Calculated properties

Crystal & System & Functional & Remark & Result \\
\hline
polar orthorhombic (Pca21) ZrO$_2$ with Yb on 12.5% of the cation sites and compensating vacancies on 3.12% of the O sites & stress-free, one quasi-random Zr28Yb4O62 cell & r²SCAN+rVV10 & - & mean Born effective charge on Yb atoms 3.89 e; mean Born effective charge on Zr atoms 5.32 e; mean Born effective charge on O atoms -2.65 e \\
P42/nmc tetragonal HfO$_2$, Yb on 18.8% of cation sites, compensating O vacancies on 4.69% of O sites & stress-free, one quasi-random Hf26Yb6O61 cell & r²SCAN+rVV10 & the tetragonal cell is distorted, and is tetragonal only on average; nearer to cubic than to tetragonal & mean Born effective charge on Yb atoms 3.88 e; mean Born effective charge on Hf atoms 5.19 e; mean Born effective charge on O atoms -2.59 e \\